Task: estimate the HSE06 result for Ba on Zn's site in Zn4SeS3 in P-43m (an ordered alloy) (remark: this charge state isn't settled).
Answer: nearest-neighbour Ba–S distance, charge state 0 2.84 angstrom and off-center displacement of Ba (charge state 0) 0.24 angstrom